When the gas-phase protolysis Pt(CH3)3Cp + CH3OH → Pt(CH3O)(CH3)2Cp + CH4 is calculated with ωB97X-D3(BJ), the Pt-O distance (new bond in the first product) is 1.99 Å, the Pt-O Mayer bond order (new bond in the first product) is 0.73, the Hirshfeld charge on the Pt in the first product is 0.54 e, the H-C distance (new bond in the second product) is 1.10 Å and the H-C Mayer bond order (new bond in the second product) is 1.00.
We ran ωB97X-D3(BJ) on the transition state of the gas-phase ligand exchange Pt(acac)2 + AlCl3 → Pt(acac)Cl + Al(acac)Cl2 (singlet path; acac: acetylacetonate) and found that its Pt-O distance (breaking bond) is 1.98 Å, its Pt-O Mayer bond order (breaking bond) is 0.79, its Al-Cl distance (breaking bond) is 2.35 Å, its Al-Cl Mayer bond order (breaking bond) is 0.73, its Pt-Cl distance (forming bond) is 2.65 Å and its Pt-Cl Mayer bond order (forming bond) is 0.37.